r2SCAN+rVV10 predicts that PtV2Te6 (C2/m, no. 12) has a Drude plasma frequency of 2.03 eV, an rms electron group velocity at EF of 2.58 ×10⁵ m/s, a product of resistivity and mean free path of 34.1 ×10⁻¹⁶ Ω m², a smallest principal plasma frequency of 1.41 eV, a maximum plasma frequency of 2.65 eV and a resistivity–mean free path product along the best axis of 19.9 ×10⁻¹⁶ Ω m².

r²SCAN gives La3Co2Ge7 (Cmmm, no. 65) a single-crystal elastic constant C44 of 43.4 GPa, a single-crystal elastic constant C55 of 64.7 GPa and a single-crystal elastic constant C66 of 45.4 GPa.

r²SCAN predicts that HgRhTeO6 (C2/c) has an E_f of -0.84 eV atom⁻¹.

r²SCAN gives Mg8PtCu2 (C2/m, no. 12) a ρλ along the worst axis of 15.3 ×10⁻¹⁶ Ω m².

r²SCAN gives tau-boride Ni20AlB14 a N_3d(EF) of Ni in states/(eV·Ni atom) of 0.74, a N_3p(EF) of Al in states/(eV·Al atom) of 0.21 and a N_2p(EF) of B in states/(eV·B atom) of 0.35.

r²SCAN predicts that Eu5SiO4Cl6 (C2/c, no. 15) has a zz component of the Si electric-field-gradient tensor in its principal axis system of -1.37 ×10²¹ V/m² and a ηQ(Si) of 0.11.

r2SCAN+rVV10 predicts that CuIn4AlSe8 (P-42m) has a hydrostatic pressure coefficient of the energy gap of 67.7 meV/GPa, a calculated derivative of the band gap with respect to ln V of -2.57 eV, a calculated rate of change of the minimum vertical gap with the natural logarithm of volume of -2.31 eV and a K of 38.0 GPa.

r2SCAN+rVV10 predicts that C16H28N2O16S2 (P-1, no. 2) has a hole effective mass along [010] of 7.6 mₑ.

r²SCAN predicts that RhIr2Ga4 (I4/mmm, no. 139) has a reflectance dip wavelength of 710 nm and a dip reflectivity R_dip of 44 %.

r²SCAN gives P2SeO7 (Pa-3, no. 205) a per-atom electron population of the occupied P(3p) states of 1.1, a normalized first moment of the occupied P 3p projected density of states about the VBM of -5.85 eV, a per-atom electron population of the occupied Se(4p) states of 1.9, a normalized first moment of the occupied Se 4p projected density of states about the VBM of -7.51 eV, a per-atom electron population of the occupied O(2p) states of 4.9 and a normalized first moment of the occupied O 2p projected density of states about the VBM of -3.25 eV.

r2SCAN+rVV10 predicts that Ga2Te2BrCl (Cm, no. 8) has a hole effective mass along [010] of 0.36 mₑ, a m*h (16° off [101]) of 1.4 mₑ and a m*h (29° off [10−1]) of 2.5 mₑ.

r²SCAN predicts that Ba3SrIrO6 (R-3c, no. 167) has a single-crystal elastic constant C11 of 147 GPa, a single-crystal elastic constant C12 of 74.3 GPa, a single-crystal elastic constant C13 of 62.0 GPa, a single-crystal elastic constant C33 of 194 GPa, a single-crystal elastic constant C44 of 48.3 GPa and a single-crystal elastic constant C14 of 2.2 GPa.

r²SCAN gives Y5Zn2 (C2/c) a magnetization M of 0.08 μ_B/atom.

r2SCAN shifted to the HSE06 gap gives Rb3MgH5 (I4/mcm, no. 140) a photon energy at which the direct absorption coefficient reaches 1 μm⁻¹ of 4.16 eV, a calculated energy difference ΔE (absorption onset minus band gap) of 0.12 eV, a photon energy at which the direct absorption coefficient reaches 10 μm⁻¹ of 5.32 eV, a direct contribution to the absorption coefficient at 589 nm of 0.00 per μm and a limiting efficiency of a 0.5-micrometre-thick solar cell based on the direct absorption spectrum of 0.0 %.

Experiment gives Ca2P2O7 (phase not stated) an optical gap of 8.3 eV. HSE predicts that Ca2P2O7 (P21/c) has a calculated minimum direct energy gap of 7.45 eV and a calculated electronic band gap Eg with SOC included of 7.45 eV.

r²SCAN predicts that Rb5SbO5 (C2/c) has a per-atom electron population of the occupied O(2p) states of 5.2 and a normalized first moment of the occupied O 2p projected density of states about the VBM of -1.25 eV.